With TM, we obtain for Cu2ZnAl2 (space group Pmmn) an electronic DOS in a window of about ±0.2 eV centered on the Fermi energy of 0.234 states/eV per atom.

With r²SCAN, we obtain for inverse Heusler Fe2CoAl (remark: doubtful) an atomic volume of 11.7 A^3/atom.

With r²SCAN, we obtain for In3AlSb4 (space group R3m) a heat of formation of -0.23 eV atom⁻¹.

Calculations on the (11-20) surface plane of K4MgCdSn2 (space group P-6m2) (film thickness 10.4 Å) with HSE yield a calculated energy band gap of 0.50 eV.

Calculations on the (10-10) surface plane of TiMn2O6 (space group P-31m) (film thickness 4.1 Å) with PBEsol+SOC (remark: not the ground state) yield a max. atomic spin moment m_s of 2.718 μ_B and a maximum magnitude of the site-projected orbital moment of 0.025 μ_B.

Calculations on H_i^{×} in Zr3NbC4 (space group Cmmm) (32 atoms/cell) with HSE yield an electronic DOS in a window of about ±0.4 eV centered on the Fermi energy of 0.194 states/eV per atom.

Calculations on TiSi2C3 (space group Cm) with HSEsol yield a calculated largest eigenvalue gap in the neighborhood of the Fermi level of 2.349 eV and a calculated ε(lowest unoccupied) − ε(highest occupied) of 2.349 eV.

With r²SCAN, we obtain for a neutral Sc-on-Al antisite in Sc3PtGa2Al3 (space group P-62m) (27-atom cell, from the pure elements) a ΔE_f of 1.15 eV.